PtNiGe [Pm], +1.6% biaxial strain in the (010) plane | PBE | average volume per atom 14.5 A^3/atom